{"formula": "RuNi2Cu2Al5", "case": "(110) film, about 8 Å thick (on the ordered crystal's own axes), with Ti for the outermost Al", "xc": "optB88-vdW", "density of states within about 0.2 eV of the Fermi energy [states/eV per atom]": 0.661}